C$_{20}$H$_{18}$F$_4$N$_2$NiO$_6$ [#2]
functional: r2SCAN+rVV10
slope of E$_g$ versus pressure: -53.2 meV/GPa
calculated volumetric deformation potential of the energy gap: 0.67 eV
calculated change in the smallest direct energy gap per unit volumetric strain: 0.54 eV
K: 12.6 GPa

CrSr$_2$O$_4$ [#33]
functional: r2SCAN+U
μ$_{0M}$: 0.22 T

ZnSrBaS$_3$ [#62]
functional: HSE06
calculated smallest valence-to-conduction band separation at the same k-point: 3.12 eV
bandgap calculated with spin–orbit coupling (SOC): 3.10 eV

Bi$_4$Te$_3$ [#166]
functional: r2SCAN+rVV10
opaque-surface solar absorptance α$_{sol}$: 37 %
fraction of daylight transmitted by a 10-nm-thick film: 7 %
spectral width of the hyperbolic regime: 0.00 eV
mean ε2 over 800–2500 nm (interband only, no Drude term): 26

Mn13FeSi2O22 [P-3m1]
functional: r2SCAN+U
μ$_{0M}$: 1.45 T
spin polarisation at the Fermi level: 100 %

Th2Ni17-type Zn$_{17}$Gd$_2$
functional: r²SCAN
E$_{form}$: -0.28 eV/atom

NpLa$_3$O$_4$Cl$_4$ [#99]
functional: r²SCAN
μ$_{0M}$: 0.20 T

TbFrO$_2$ [#194]
functional: r²SCAN
nearest-neighbour Tb–O distance: 2.35 Å
nearest-neighbour Fr–O distance: 3.15 Å

C$_{16}$H$_{13}$Cl$_2$FN$_2$OS [#2]
functional: r2SCAN+rVV10 shifted to the HSE06 gap
index of refraction at 589 nm along a principal axis tilted 19° from a: 1.67
refractive index at 589 nm in a direction 36° from the b axis: 1.86
589 nm refractive index for polarization 36° off the c-axis: 2.22

ZnPt$_3$Co$_2$ [#123]
functional: r²SCAN
μ$_{0M}$: 0.71 T
spin polarisation at the Fermi level: -51 %

Pt$_2$WV [#65]
functional: r²SCAN
average partial charge on vanadium by Bader partitioning: 1.12 e
average partial charge on tungsten by Bader partitioning: 0.78 e
average partial charge on platinum by Bader partitioning: -0.95 e

Rh$_4$Cu$_3$BaO$_{12}$ [#204]
functional: HSE06
calculated bandgap energy: 0.00 eV

Ti$_2$ZrGe [#63]
functional: r²SCAN
EFG tensor eigenvalue V$_{zz}$ for Zr: -4.82 ×10²¹ V/m²
EFG asymmetry (Zr): 0.05
unsigned quadrupole coupling constant (QCC) of Zr: 20.5 MHz
highest nuclear quadrupole resonance frequency of zirconium: 6.15 MHz
EFG tensor eigenvalue V$_{zz}$ for Ge: -1.33 ×10²¹ V/m²
EFG asymmetry (Ge): 0.32

NbBaO$_2$N [#123]
functional: HSE06
calculated smallest valence-to-conduction band separation at the same k-point: 1.05 eV
bandgap calculated with spin–orbit coupling (SOC): 1.01 eV
calculated minimum direct band gap with spin-orbit coupling: 1.01 eV
measured: NbBaO2N (perovskite, Pm-3m): band gap = 1.7 eV

SnAlLa [#187]
functional: r²SCAN
interband part of Im ε(ω) at a photon energy of 3 eV: 15
interband part of Im ε(ω) at a photon energy of 5 eV: 8.1

Na2AmAtO6 [R-3]
functional: r²SCAN
in-plane (ab) electron effective mass: 1.7 mₑ
electron effective mass m$_e$* along the c direction: 2.2 mₑ

Al$_3$In$_4$MgSr$_2$ [#115]
functional: r²SCAN
plasma energy ħω_p: 3.92 eV
r.m.s. Fermi speed: 8.58 ×10⁵ m/s
product of electrical resistivity ρ and carrier mean free path λ: 29.0 ×10⁻¹⁶ Ω m²
lowest free-carrier plasma energy: 1.96 eV
maximum plasma energy ħω_p: 4.59 eV
resistivity–mean free path product along the best axis: 21.7 ×10⁻¹⁶ Ω m²

BaCa2Ga [Cmcm]
functional: r²SCAN
average volume per atom: 37.8 Å³ per atom

VInMg$_2$N$_4$ [#31]
functional: r²SCAN
average partial charge on magnesium by Bader partitioning: 1.70 e
average partial charge on indium by Bader partitioning: 1.56 e
average partial charge on vanadium by Bader partitioning: 2.00 e
average partial charge on nitrogen by Bader partitioning: -1.74 e

Ni$_2$NbSe$_3$ [#11]
functional: r2SCAN+rVV10
plasma energy ħω_p: 1.80 eV
r.m.s. Fermi speed: 2.00 ×10⁵ m/s
product of electrical resistivity ρ and carrier mean free path λ: 34.3 ×10⁻¹⁶ Ω m²
lowest free-carrier plasma energy: 0.94 eV
maximum plasma energy ħω_p: 2.62 eV
resistivity–mean free path product along the best axis: 17.6 ×10⁻¹⁶ Ω m²

Fe$_2$Tl$_2$Br$_7$ [#8]
functional: r2SCAN+U+rVV10
average volume per atom: 35.3 Å³ per atom

Ga$_4$Pd$_5$Ca$_2$ [#69]
functional: r²SCAN
g(E$_F$): 0.39 per eV per atom

Na2TlMnF8 [C2/m]
functional: r2SCAN+U
μ_Mn: 3.26 μB

AlCu$_7$ [#225]
functional: r²SCAN
EFG tensor eigenvalue V$_{zz}$ for Al: 0.00 ×10²¹ V/m²

Na2PtCl2F4 [C2/m]
functional: r²SCAN
VB1–VB2 splitting: 0.23 eV

NaH$_2$SI [#51]
functional: r2SCAN+rVV10
electron effective mass m$_e$* along the c direction: 0.31 mₑ
electron mass parallel to the b-axis: 0.39 mₑ
electron effective mass along a: 0.46 mₑ

VF$_4$ [#139]
functional: HSE06
calculated bandgap energy: 3.85 eV

ordered Cs$_{0.5}$Li$_{0.5}$YTe$_2$ [#63]
functional: r2SCAN+rVV10
unsigned quadrupole coupling constant (QCC) of Li: 0.053 MHz
highest nuclear quadrupole resonance frequency of lithium: 0.028 MHz
EFG tensor eigenvalue V$_{zz}$ for Y: -1.57 ×10²¹ V/m²
EFG asymmetry (Y): 0.62

In$_2$PtCa [#63]
functional: r²SCAN
number of electrons in occupied 5d states per Pt atom: 9.1
normalized first moment of the occupied Pt 5d projected density of states about E$_F$: -3.33 eV
number of electrons in occupied 5s states per In atom: 1.2
normalized first moment of the occupied In 5s projected density of states about E$_F$: -5.81 eV
number of electrons in occupied 5p states per In atom: 2.4
normalized first moment of the occupied In 5p projected density of states about E$_F$: -2.93 eV

Pt$_3$PdSc$_2$Si$_4$ [#115]
functional: r²SCAN
unsigned quadrupole coupling constant (QCC) of Pd: 39.5 MHz
highest nuclear quadrupole resonance frequency of palladium: 11.9 MHz

GaPd$_4$Ba$_2$As$_3$ [#115]
functional: r²SCAN
real part of the dielectric function at 633 nm: -4.8
absorptive part ε$_2$ of the complex permittivity for 633 nm light: 11

SnMnO$_4$ [#109]
functional: r2SCAN+U
shear elastic modulus: 102 GPa
Young's modulus (Y): 265 GPa
Poisson's ratio: 0.30
theoretical density: 6.15 g cm⁻³
K: 215 GPa
universal anisotropy index A^U: 2.7